Computed values

HSE predicts that 2% biaxially compressed free-standing ML 2H-WSe2 containing one Ta_W defect has a favored charge state with the Fermi energy at the gap centre of -1 e, a highest thermodynamically stable charge state of 0.00 e and a most negative stable charge state of -1 e. HSE gives interstitial Nb inside the layer in free-standing monolayer 2H-MoS2 a favored charge state with the Fermi energy at the gap centre of 0.00 e, a highest thermodynamically stable charge state of 1 e and a most negative stable charge state of -1 e. HSE predicts that Zr_Mo–H_ad complex in free-standing monolayer 2H-MoTe2 has a favored charge state with the Fermi energy at the gap centre of -1 e, a highest thermodynamically stable charge state of 0.00 e and a most negative stable charge state of -1 e. r2SCAN+rVV10 predicts that 2O_Se (adjacent sites, opposite Se planes) in freestanding 1L 2H-MoSe2 has a favored charge state with the Fermi energy at the gap centre of 0.00 e. HSE gives isolated Al adatom on an unsupported SnO monolayer a favored charge state with the Fermi energy at the gap centre of 0.00 e, a highest thermodynamically stable charge state of 1 e and a most negative stable charge state of -1 e. dielectric-dependent range-separated hybrid r2SCAN gives an adatom of Co on free-standing monolayer 1T-SnS2 a favored charge state with the Fermi energy at the gap centre of 1 e, a highest thermodynamically stable charge state of 1 e and a most negative stable charge state of 0.00 e. r2SCAN+rVV10 predicts that OH on Se's site in free-standing monolayer GeSe (puckered) has a favored charge state with the Fermi energy at the gap centre of -1 e. r2SCAN+rVV10 predicts that Mg-substituted h-BN monolayer with an adjacent V_N, Mg on the B sublattice, free-standing has a favored charge state with the Fermi energy at the gap centre of 0.00 e.